| Formula | Symmetry | System | Functional | Remark | Result | experimental value |
|---|---|---|---|---|---|---|
| Fe2O5P | C2/c, monoclinic | - | Meep, on r²SCAN+U with the gap of HSE06 | - | wire-grid polarisation extinction ratio for 248 nm light 8.1 dB; 248 nm transmittance as a wire-grid polarizer 65 % | - |
| InV8C4 | C2/m, monoclinic | - | r2SCAN | - | average volume per atom 12 Å3/atom | - |
| TiSc4N5 | I4/mmm, tetragonal | - | isotropic Eliashberg theory in r²SCAN | - | superconducting Tc within the isotropic approximation to Eliashberg theory 0.6 K | - |
| GaPt2Mg4Ge | P4/mmm, tetragonal | - | r2SCAN | - | formation energy from the elements -0.5 eV per atom | - |
| Co2UGe2(105) surface | I4/mmm, tetragonal | - | r2SCAN | - | surface energy γ 1.5 J/m2 | - |
| Cu3NaO2 | Ibam, orthorhombic | - | r²SCAN+U | - | bulk modulus B0 86 GPa | - |
| Cr5B3(110) surface | I4/mcm, tetragonal | spin polarization neglected | r2SCAN | - | surface energy γ 3.9 J/m2 | - |
| NbZrP | Pnma, orthorhombic | - | r2SCAN | - | hyperbolic bandwidth 0.00 eV; chroma 4; lightness index L* 78.6; a* (+ red, − green) -1; CIE b* 4; lowest principal plasma energy 3.00 eV | - |
| MgSm2Se4 | Fd-3m, cubic | - | r2SCAN | - | average volume per atom 29 Å3/atom | - |
| KGe2V3O9 | P6_3/mmc, hexagonal | - | r²SCAN+U | - | min. optical phonon freq. 55 cm⁻¹ | - |
| Sc3InS6 | C2 | - | r2SCAN | - | shear elastic modulus 36 GPa; Young's modulus of elasticity 90 GPa | - |
| BeZn3O4 | I-42m, tetragonal | - | HSE06 | - | average volume per atom 10 Å3/atom | - |
| PbLa3O | Pm-3m, cubic | - | r2SCAN | - | formation energy from the elements -1.6 eV per atom | - |
| Pt8Fe | I4/mmm, tetragonal | - | PBEsol | - | average current spin polarisation with electron–phonon scattering alone 30 %; maximum current spin polarization in any direction (electron–phonon scattering only) 31 %; magnitude of the average transport spin polarization (electron–phonon scattering only) 30 %; electrical resistivity due to phonon scattering at 300 K along the least resistive direction 8.73 μΩ-cm | - |
| Bi3Se2S2(111) surface | C2/m, monoclinic | - | r²SCAN+rVV10 | perhaps lowered by a distortion | surface energy γ 0.2 J/m2 | - |
| PbAl2O4 | Ama2 | - | HSE06 | - | theoretical smallest direct gap 5.27 eV | - |
| Pd5SrAs3 | Cmcm, orthorhombic | - | r2SCAN | - | average volume per atom 19 Å3/atom | - |
| Ta2Mn4O9 | P-3c1, trigonal | - | Boltzmann equation in the hybrid HSE06 | - | wave-like tunneling fraction of κL at 300 K from the Boltzmann transport equation with HSE06 14.85 %; mean phonon Γ/ω (HSE06, 300 K) 3.4 % | - |
| ZnFeTi4 | P4/mmm, tetragonal | - | r2SCAN | - | theoretical band gap 0.0 eV | - |
| GaLiTeS | Pna2_1, orthorhombic | - | r²SCAN+rVV10 | - | mass per unit volume 4.06 g/cm³; energy relative to competing phases 30 meV per atom; cohesive energy 3.48 eV per atom | - |
| Ga2BaAs2O7(01-12) surface | R32, rhombohedral | - | r2SCAN | - | surface energy γ 0.8 J/m2 | - |
| Rh3HfB | Pm-3m, cubic | - | r2SCAN | - | mass per unit volume 12.03 g/cm³; energy relative to competing phases 43 meV per atom; cohesive energy 6.59 eV per atom; DOS at EF 0.02 per eV per atom | - |
| α-LaI3O9 | - | - | r2SCAN | - | ε(0) 12 | - |
| Na4TeO5 | P-1 | - | r2SCAN | - | theoretical band gap 2.9 eV | - |
| Ga5Ge | Cmmm, orthorhombic | - | r2SCAN | - | average volume per atom 18 Å3/atom | - |
| Ru2Tb5Te2 | Cmcm, orthorhombic | - | r2SCAN | - | shear elastic modulus 23 GPa; Young's modulus of elasticity 62 GPa | - |
| BaSb2O6 | P-31m | gap: HSE06, wavelength: 589, thickness: 500 | r²SCAN with independent particles and HSE06's gap, where absorption reaches 1 per μm | by direct transitions alone, 0.50 eV above the indirect gap | threshold energy hν for an absorption coefficient of 1 per micron 5.44 eV | - |
| Sb3Te2S2 | C2/m, monoclinic | - | r²SCAN+rVV10, from the Fermi surface | - | direction-averaged plasma frequency 3.84 eV | - |
| calcite LuBO3 | R-3c, rhombohedral | - | HSE06 | - | theoretical band gap 7.0 eV | - |
| anatase TiO2 | - | - | r²SCANh, of the electrons alone, at long wavelengths | - | birefringence 0.072; refractive index n 2.356 | size of the birefringence = 0.07 (anatase, single crystal, at 589 nm), refractive index = 2.6 (anatase, at 589 nm, single value) |
| TiOF2 | P4/mmm, tetragonal | - | r2SCAN | - | theoretical smallest direct gap 2.58 eV | - |
| Bi2ReZr6 | P-62m, hexagonal | - | PBEsol | - | average volume per atom 22 Å3/atom | - |